[HISS] α-Al2O3 (R-3c), C on Al's site next to a vacancy of O, net spin 0 μB at charge +3 and 1 μB at charge +2, in a metastable form at charge +3 (remark: one charge is never the lowest (negative U)): mass-weighted lattice relaxation ΔQ between the +3 and +2 charge states = 1.82 amu^½ Å, max. atomic displacement, +3/+2 = 0.27 angstrom